Task: estimate the AM05 result for monoclinic Al$_2$InScO$_6$ (Cm) (remark: doubtful).
Answer: hole effective mass (harmonic mean over directions) 2.977 m_e

Task: estimate the WC result for a (1 0 0)-oriented tetragonal NiCo$_2$Si$_6$ surface (I4/mmm) (thickness t = 5.6 Å).
Answer: work function φ 4.82 eV